Within r²SCAN+rVV10//rev-vdW-DF2, H2 adsorbed on the Mo(110) surface with 1.7 preadsorbed acetylacetonate ligands per nm² (1.75 nm² cell, acac: acetylacetonate) (remark: the same calculation in rev-vdW-DF2 missed its lab check on clean surfaces; it may split as it lands; the search may have missed a lower arrangement of the layer; the clean surface's cell may differ in width) is found to have a change in E_ads with respect to the pristine surface (positive = less strongly bound) of -0.05 eV.

Within hybrid DFT (HSE06), a substitutional Ge impurity next to a substitutional Pt impurity in silicon (spin state with total moment 0 μB for defect charge +2 and 1 μB for defect charge +1) (remark: the pair isn't bound at some charges; such energies were too low in their lab check) is found to have a vertical luminescence energy for conduction-band electron capture, initial defect charge +2 of 0.92 eV and a vertical photoionisation energy for hole release from charge state +2 of 0.22 eV.

Within optB88-vdW//rev-vdW-DF2, the reaction AlH2* + CuI* → AlH2I* + Cu* on Cu(111) (remark: the same calculation in rev-vdW-DF2 missed its lab check) is found to have a ΔE‡ from the separately adsorbed reactants of 0.08 eV.

Migration of the O interstitial in niobium diboride in P6/mmm, no. 191 (direction of minimum diffusion coefficient: [001]) was studied in RPBE + harmonic transition-state theory on rescaled r²SCAN geometries and vibrations (remark: not checked against measurements; the real crystal is probably full of vacancies, unlike this ideal one; most of the impurity would be trapped at vacancies, so a measured diffusivity would be lower), where its log10 of the diffusion coefficient in m²/s at 100 °C equals -22.1, its log10 of the diffusion coefficient in m²/s at 400 °C equals -15.0, its log10 of the diffusion coefficient in m²/s at 800 °C equals -11.7, its apparent activation energy of the diffusion coefficient at 400 °C equals 1.19 eV and its log10 of the diffusion pre-exponential factor D0 (m²/s) at 400 °C equals -6.2.